First-principles data

When La2RuAlO6 [P4/mmm] (at 12 GPa) is calculated with DFT (PBEsol), the total magnetic moment per atom is 0.01 μ_B/atom.
When Ti2CoAl3 intermetallic [P4mm, No. 99] (at 2.5 GPa) is calculated with DFT (PBEsol), the lattice constant a is 2.873 Å, the c is 10.27 Å, the density is 4.613 g/cm3, the mean nearest-neighbour distance is 2.585 Å, the minimum first-shell coordination distance d_min of Ti is 2.726 Å and the maximum first-shell bond length around titanium is 2.877 Å.
When PtNiSi2 (platinum nickel silicide) [Pmn2_1, No. 31] is calculated with DFT (PBE), the maximum first-shell bond length around platinum is 2.836 Å.
When TiTaRuCu intermetallic [P4mm, No. 99] is calculated with DFT (PBE), the average volume per atom is 15.1 Å³ per atom.